DFT results

ordered Ta0.5Nb1.5C (P3m1), F_{C} defect (next to 3 Nb and 3 Ta), substituted fraction x = 1/8
functional: PBE
lattice constant a: 3.141 Å
lattice constant c: 9.962 Å
mean distance from the doped site to its 6 nearest neighbours: 2.322 Å
change in volume per atom: 0.580 %

ordered W0.75Mo0.25S0.5Se1.5 (P3m1), As_{S} defect (next to 3 Mo), substituted fraction x = 1/6
functional: PBE+D3(BJ)
lattice constant a: 3.256 Å
lattice constant c: 25.14 Å
mean distance from the doped site to its 3 nearest neighbours: 2.529 Å
change in volume per atom: 0.125 %

PdNiAu2 (P4/mmm)
functional: PBE
lattice constant a: 2.894 Å
lattice constant c: 7.390 Å
density: 15.00 g/cm³
mean distance to the nearest neighbour: 2.714 Å
shortest distance between two atoms: 2.669 Å

RbAu (Pm-3m), Ba_{Rb} defect, 6.25% Ba substitution
functional: r2SCAN
lattice constant a: 4.090 Å
mean distance from the doped site to its 8 nearest neighbours: 3.339 Å
change in volume per atom: -0.676 %

PtSeTe (P3m1), Bi_{Te} defect, substituted fraction x = 1/9
functional: PBEsol
lattice constant a: 3.919 Å
lattice constant c: 4.965 Å
mean distance from the doped site to its 3 nearest neighbours: 2.748 Å
change in volume per atom: 0.538 %

CaNi4PbSi2 (P-6m2), Fe_{Ni} defect (7-fold site), substituted fraction x = 1/16
functional: PBEsol
lattice constant a: 3.904 Å
lattice constant c: 9.410 Å
mean distance from the doped site to its 7 nearest neighbours: 2.401 Å
change in volume per atom: 0.003 %

GaBi, (110) slab, roughly 11 angstroms thick
functional: PBEsol
lattice constant a: 4.478 Å
lattice constant b: 6.334 Å
mean distance to the nearest neighbour: 2.728 Å
height between the outermost atoms: 9.470 Å

HfWCGe (R3m)
functional: r2SCAN
lattice constant a: 3.264 Å
lattice constant c: 18.98 Å

ZrMn4Al8 (I4/mmm)
functional: r2SCAN
lattice constant a: 8.639 Å
lattice constant c: 4.840 Å

YCuAs2 (P4/nmm), Si_{As} defect (8-fold site), substituted fraction x = 1/16
functional: PBEsol
lattice constant a: 3.851 Å
lattice constant c: 9.753 Å
mean distance from the doped site to its 8 nearest neighbours: 2.841 Å
change in volume per atom: -0.175 %

MgZn5S6 (Cm)
functional: PBE
lattice constant a: 14.36 Å
lattice constant b: 3.877 Å
lattice constant c: 9.243 Å

TaRuCo2 (P4/mmm)
functional: r2SCAN
lattice constant a: 3.709 Å
lattice constant c: 3.696 Å